{"compound": "Y3Se2SF3", "space_group": "R32", "method": "HSE06", "energy of formation [eV/atom]": -3.12}
{"compound": "LuC3O6H3", "space_group": "R3m, No. 160", "method": "r2SCAN", "volume [Å³/atom]": 9.1}
{"compound": "InGa3P2Sb2", "space_group": "C2", "method": "PBEsol", "volume [Å³/atom]": 25.2}
{"compound": "laitakarite (Bi4Se3)", "system": "-3% uniaxial deformation along [1-100]", "method": "MACE-MPA-0+D3(BJ) (machine-learned potential)", "energy relative to the unstrained cell [meV/atom]": 2.685, "uniaxial stress, positive in tension [GPa]": -0.892}
{"compound": "Au2CdS3SnTe", "space_group": "Cm, No. 8", "method": "PET-MAD-S 1.6 (machine-learned potential)", "lowest optical phonon at the zone centre (negative if imaginary) [cm⁻¹]": 24.02}
{"compound": "Ti3GeN2", "space_group": "P63/mmc", "method": "MS-PBEl", "remark": "doubtful: it includes the strain energy of another functional's geometry", "energy of formation [eV/atom]": -1.35}
{"compound": "CuInSb2", "space_group": "P2/m, No. 10", "system": "cell parameters taken from InAuSb2", "method": "optB88-vdW", "density of states within about 0.2 eV of the Fermi level [states/eV per atom]": 0.503}
{"compound": "SrLuAgSe3", "space_group": "Cmcm", "method": "LDA", "mean electron mass [m_e]": 0.63}
{"compound": "GeLaRh", "space_group": "P-6m2, No. 187", "method": "PBEsol+DMFT", "calculated band gap [eV]": 0.00}
{"compound": "IrW", "space_group": "I41/amd, No. 141", "method": "HISS", "calculated band gap [eV]": 0.00}
{"compound": "CsRbZnTe", "space_group": "F-43m", "method": "WC", "hole mass (harmonic mean over directions) [m_e]": 0.777, "elastic constant C13 [GPa]": 19.44, "elastic constant C33 [GPa]": 23.59}
{"compound": "Ge2NbTaTi2", "space_group": "P-4m2, No. 115", "method": "PET-MAD-S 1.6 (machine-learned potential)", "remark": "doubtful: the cell is unstable against strain in DFT", "elastic constant C11 [GPa]": 148.2, "elastic constant C12 [GPa]": 188.6, "elastic constant C13 [GPa]": 62.92, "elastic constant C33 [GPa]": 320.4, "elastic constant C44 [GPa]": 56.93}
{"compound": "CNSn2Zr4", "space_group": "P-3m1, No. 164", "method": "PBEsol", "phonon-limited resistivity at 300 K [μΩ cm]": 19.1}
{"compound": "Ag3Al2Cu", "space_group": "P3m1, No. 156", "method": "PBEsol", "resistivity from phonons at 300 K (in the basal plane) [μΩ cm]": 8.790, "electron-phonon coupling constant λ": 0.287, "electrons' mean free path at 300 K [nm]": 15.89}
{"compound": "Cd3Mg2S4Se", "space_group": "Cm, No. 8", "method": "PBEsol", "mean electronic relative permittivity": 5.455, "long-wavelength refractive index (mean over directions)": 2.336}
{"compound": "Y2SiGeO7", "space_group": "P21/m", "method": "r2SCAN", "mean electron mass [m_e]": 0.52}
{"compound": "Hg3MgS2Se2", "space_group": "Cmm2, No. 35", "method": "B1WC", "calculated smallest direct gap [eV]": 0.975}
{"compound": "AgCdLaSb2", "space_group": "P3m1, No. 156", "system": "[11-20], [1-100] shear strain component = +3%", "method": "PBEsol", "remark": "without LO-TO splitting", "top optical phonon [cm-1]": 149}
{"compound": "CdOSc2Zr", "space_group": "P4/mmm, No. 123", "method": "MACE-MPA-0 (machine-learned potential)", "shear modulus (Hill average) [GPa]": 68.23, "Young's modulus (Hill average) [GPa]": 167.4, "elastic constant C11 [GPa]": 168.3, "elastic constant C12 [GPa]": 75.99, "elastic constant C13 [GPa]": 61.88, "elastic constant C33 [GPa]": 181.3}
{"compound": "Al3Hf2Ni", "space_group": "R-3m, No. 166", "method": "r2SCAN", "remark": "without LO-TO splitting", "top optical phonon [cm-1]": 494}
{"compound": "CdMg5O8Zn2", "space_group": "P4/mmm, No. 123", "system": "under an applied pressure of 5 GPa", "method": "GW (G₀W₀@r2SCAN)", "calculated band gap [eV]": 2.80}
{"compound": "Bi3GaO", "space_group": "Pm-3m, No. 221", "method": "r2SCAN", "volume [Å³/atom]": 24.5}
{"compound": "Ti4CuAg", "space_group": "P4/mmm", "system": "on the lattice of Ti4AuAg", "method": "EAM (force field)", "remark": "doubtful: it relaxed to a cell whose proportions differ from the given one's by over 8%; without LO-TO splitting", "top optical phonon [cm-1]": 237}
{"compound": "Hf2KO6Sr", "space_group": "P4/mmm, No. 123", "method": "PBEsol", "remark": "without LO-TO splitting", "top optical phonon [cm-1]": 775}